First-principles data

[PBE+D3(BJ)] trigonal WVS2Te2 (P3m1, no. 156): formation energy = -0.56 eV per atom
[optB86b-vdW] orthorhombic HfTiSiGe (Pmmm, no. 47), 1 + 1 superlattice: formation energy = -0.48 eV per atom
[DFT (r2SCAN)] hexagonal PtAu (P-6m2, no. 187): formation energy = 0.05 eV per atom
[DFT-PBE] CoNiSSe (P3m1), 3 + 3 superlattice: formation energy = -0.21 eV per atom
[MACE-MPA-0 (machine-learned potential)] trigonal CdZnS2 (P3m1, no. 156): formation energy = -0.70 eV per atom
[DFT (LDA)] HfSTe, freestanding sheet: formation energy = -1.20 eV per atom
[DFT-PBEsol] rhombohedral Lu2PBi (R-3m, no. 166): formation energy = -1.14 eV per atom
[rSCAN] A15 Nb3Pt (Pm-3n) (remark: doubtful: it includes the strain energy of another functional's geometry): formation energy = -0.43 eV per atom